{"formula": "Ti4Ta2Al3C3", "sg": "C2/c", "xc": "DFT (r2SCAN)", "formation energy [eV per atom]": -0.76}
{"formula": "BaRh2Sn2", "sg": "P21/c", "xc": "DFT (r2SCAN)", "field gradient Vzz (Ba) [×10²¹ V/m²]": 9.06, "field gradient's asymmetry (Ba)": 0.91, "quadrupole coupling size (Ba) [MHz]": 51.7, "highest NQR line (Ba) [MHz]": 29.2}